r²SCAN run on Mo (molybdenum) (Im3̄m, #229), Mg_Mo + N_i defect complex, 108-site supercell, 3.51 Å apart, sharing 2 host neighbours, N beside 6 Mo finished: nearest N–Mo separation = 1.94 Å